{"formula": "AlGa2Li3S3Se3", "sg": "Cm, monoclinic", "case": "neutral aluminum self-interstitial (Al(i)), 36 atoms per supercell", "xc": "r²SCAN+rVV10", "calculated energy gap between occupied and unoccupied states [eV]": 0.000}
{"formula": "ordered Ge0.75Si0.25", "sg": "P-4m2, tetragonal", "case": "(100) surface, H-terminated 9.9 Å slab", "xc": "HSE03", "calculated lowest direct band-gap energy E_dir [eV]": 1.500}